Simulation summary

| compound | space group | method | result |
|---|---|---|---|
| Mg₃Be₃NiO₈ | C2/m | HSE06 | V/N 8.1 Å^3/atom |
| ordered HfS₁.₄Se₀.₆ | Cm | rVV10 | direction-averaged hole mass mh (harmonic mean) 0.642 m_e; isotropic shear modulus μ (Hill approximation) 24.34 GPa; Young's modulus E in the Hill approximation 60.09 GPa; νH 0.234 |